Computed values

1. InAlSTe2, sheet: PBE (remark: doubtful) vacuum work function 5.5 eV
2. Fe2SSe (space group P4mm), sheet, 1 ML: LDA (remark: doubtful) vacuum work function 5.0 eV